Formula & Symmetry & Case & Method & Remark & Result \\
\hline
a-Zr$_{2}$Al$_{2}$O$_{7}$ & - & reaction Al-O + HF → Al-F + H-O of one molecule with one Al-O bond, for cleavage of one 1.76 Å bond chosen for its low final-state energy, with attack on Al bound to 4 O and the leaving O bridging 3 Al at 116° and 141° to the cleaved bond & r²SCAN+rVV10 & this method missed its lab check on reaction energies; a learned potential made the glass; other bonds change too; the search is unsure in glasses with a metal; the molecule splits at another bond first; the attacked bond doesn't fully break & reaction energy (from the free gas and the empty glass, negative if favourable) -1.34 eV \\
polar o-phase (Pca21) HfO$_{2}$ (100) film with 6 layers of metal ions and vacuum on both sides & - & P ∥ c, 1 × (O → NH) per face, 25 Å² cell & r²SCAN+rVV10 & not checked against measurements; sensitive to the arrangement of H; the k-mesh can miss a band edge & electron affinity (from the bulk band edge, mean of both faces) 1.94 eV \\
pristine (100) surface of TiN & - & reaction Mo(PhEt)2 → Mo(PhEt)* + PhEt* (Mo(PhEt)2 = bis(ethylbenzene)molybdenum), 1.16 nm² of surface per supercell & r²SCAN+rVV10 & this method missed its lab check on barriers; from a constrained structure, not a true saddle & activation barrier (from the adsorbed state) 1.24 eV \\
interstitial oxygen in amorphous indium gallium zinc oxide (In:Ga:Zn = 3:2:1) & - & site forming a peroxide in charge state 0, one O bonded to Ga (1.86 Å) and In (2.18 Å), the other to Ga (2.16 Å) and In (2.17 Å) & hybrid DFT (HSE06) & a learned potential made the glass; not checked against measurements, and a related check on crystals missed; the RPA puts such levels lower in energy; one site in one model & transition level below conduction band (0/-2) 0.57 eV \\
Ni adatom on freestanding pristine 1H-WSe$_{2}$ monolayer, biaxially stretched by 4% & - & adsorbed state, relaxed & r²SCAN+rVV10 & this method missed its lab check & distance from the sheet's mid-plane 0.81 Å \\
CuAu-ordered Ga$_{0.5}$Al$_{0.5}$As & P$\bar{4}$m2 & substitutional Gd on the Al site (GdAl), ordered phase of the alloy & hybrid DFT (HSE06) & - & distance from the Gd atom to its nearest neighbour, As (charge 0) 2.74 Å; displacement of the Gd atom from the lattice site (charge 0) 0.04 Å \\
polar orthorhombic (Pca21) Hf0.5Zr0.5O2 with Si on 6.25% of the cation sites & - & (001) film at -3% biaxial strain, one quasi-random Hf15Zr15Si2O64 cell & DFT-PBEsol & not checked against measurements & lattice constant a 5.124 Å; lattice constant b 4.867 Å; lattice constant c 5.142 Å \\
w-ZnO with 50% Mg on the cation sublattice, ordered as complete columns parallel to c & - & Zn$_{24}$Mg$_{24}$O$_{48}$ cell at its equilibrium lattice parameters & hybrid DFT (HSE06) & not checked against measurements & lattice constant a 3.260 Å; lattice constant c 5.159 Å \\